Calculated properties

Crystal	Symmetry	Case	Theory	Distance between the Ti-N neighbours that the load stretches most (at 12.5% tensile strain) [Å]	Distance between the Ti-N neighbours that the load stretches most (at 15% tensile strain) [Å]	Distance between the Ti-N neighbours that the load stretches most (at 17.5% tensile strain) [Å]
TiN	Fm3̄m	ordered alloy formed by replacing 1 out of every 8 Ti atoms with Mo, neutral Ti7MoN8 cell of symmetry Fm-3m, in tension along [100], other stresses relaxed	r2SCAN	2.367	2.419	2.475